DFT results

We ran r2SCAN+rVV10 on a bilayer of GaSe-type GaInS2 (S-In-Ga-S from the bottom) on SnSe2 in AbC CaaC stacking (sites lettered from the bottom, anions in capitals, strained to a common lattice) (remark: not checked against measurements) and found that its energy relative to AbC AbbA stacking is 72.01 meV per unit cell, its interlayer spacing between the facing atomic planes is 3.800 Å and its electrostatic potential step (vacuum above minus below) is 340.1 mV.